Computed values

| Formula | Case | Functional | Remark | TDE for any surviving defect [eV] | Threshold displacement energy for Frenkel pair formation (not necessarily involving the struck atom) [eV] |
|---|---|---|---|---|---|
| ordered In0.5Ga0.5As | Ga primary knock-on atom (PKA), CuAu-ordered zinc blende structure, bonded to 4 As, 144-atom cell at 0 K, kicked about 3° off [-1-1-1], 68° from pointing at a bonded neighbour, on a line that passes 2.2 Å from the In atom 3.5 Å ahead | r2SCAN molecular dynamics | not checked against measurements | 7.24 | 7.24 |